Compound  Case  Theory  Remark  Reaction energy of ligand uptake [eV]
(001)-oriented SnF4 surface  reaction Sn(py)* + pyridine(g) → Sn(py)2* (py = pyridine) at a top Sn atom (originally bonded to 6 F), periodic surface cell, 1.65 nm² in area  rev-vdW-DF2//r2SCAN+rVV10  not checked against measurements; a state may be metastable  -0.68
HfF4(100)  reaction Hf(CH3)* + F* + CH4(g) → Hf(CH3)2* + HF(g) at a top Hf atom (originally bonded to 6 F), 1.52 nm² cell  RPBE//r2SCAN+rVV10  not checked against measurements  2.70
(010)-oriented YF3 surface  reaction YCl2* + F* + SiCl4(g) → YCl3* + SiFCl3(g) at a top Y atom (originally bonded to 8 F), periodic surface cell, 1.66 nm² in area  rev-vdW-DF2//r2SCAN+rVV10  not checked against measurements  -0.29
fluorinated α-Al2O3(0001), with 15.3 F per nm²  reaction Al(HCOO)2* + F* + HCOOH(g) → Al(HCOO)3* + HF(g) at a top Al atom (originally bonded to 3 O and 3 F), 1.37 nm² cell  r2SCAN+rVV10  not checked against measurements  0.18
α-AlF3(01-12) carrying one AlF3 adspecies  reaction Al(NMe2)2* + F* + Ga(NMe2)3(g) → Al(NMe2)3* + GaF(NMe2)2(g) at the added Al atom (originally bonded to 5 F), periodic surface cell, 1.92 nm² in area  r2SCAN+rVV10  not checked against measurements  0.59
β-ZrF4(100) with one added ZrF4 unit  reaction Zr* + F* + SiCl4(g) → ZrCl* + SiFCl3(g) at the added Zr atom (originally bonded to 6 F), 1.54 nm² cell  rev-vdW-DF2//r2SCAN+rVV10  not checked against measurements  -0.19
(110)-oriented MgF2 surface  reaction Mg* + CO(g) → Mg(CO)* at a top Mg atom (originally bonded to 5 F), periodic surface cell, 1.58 nm² in area  RPBE//r2SCAN+rVV10  not checked against measurements  -0.20
amorphous HfF4  reaction Hf* + F* + Ga(NMe2)3(g) → Hf(NMe2)* + GaF(NMe2)2(g) at a top Hf atom (originally bonded to 6 F), 1.39 nm² cell  rev-vdW-DF2//r2SCAN+rVV10  not checked against measurements; one site of one small amorphous model  0.08